Calculated properties

Within DFT-r2SCAN, CuNbNiZn (F$\bar{4}$3m, No. 216) is found to have an average QTAIM charge of Nb of 1.13 e, an average QTAIM charge of Ni of -0.69 e, an average QTAIM charge of Cu of -0.45 e and an average QTAIM charge of Zn of 0.01 e. Within r2SCAN+U, quadruple perovskite Cu$_3$Fe$_4$O$_{12}$Tb is found to have an average QTAIM charge of Tb of 2.22 e, an average QTAIM charge of Cu of 1.27 e, an average QTAIM charge of Fe of 1.93 e and an average QTAIM charge of O of -1.15 e. ScHf3Sn2C2 (P3m1) was studied in DFT-r2SCAN, where its average QTAIM charge of Sc equals 1.58 e, its average QTAIM charge of Hf equals 1.66 e, its average QTAIM charge of Sn equals -1.00 e and its average QTAIM charge of C equals -2.28 e. Within r2SCAN+rVV10, Bi$_2$NaPaS$_6$ (R3, No. 146) is found to have an average QTAIM charge of Na of 0.86 e, an average QTAIM charge of Bi of 1.43 e, an average QTAIM charge of Pa of 2.35 e and an average QTAIM charge of S of -1.01 e.